{"compound": "Sc4Hf3O12", "space_group": "No. 146", "method": "DFT-HSE06", "formation energy [eV/atom]": -3.67}
{"compound": "Cu3SeI2", "space_group": "No. 44", "method": "DFT-r2SCAN", "formation energy [eV/atom]": -0.19}